[r2SCAN] Ca2 Ge3 Ir4 Zr1 (P4̄m2, tetragonal): real part ε1 of the complex permittivity for 633 nm light = 3.2, optical dielectric constant (imaginary part, 633 nm) = 16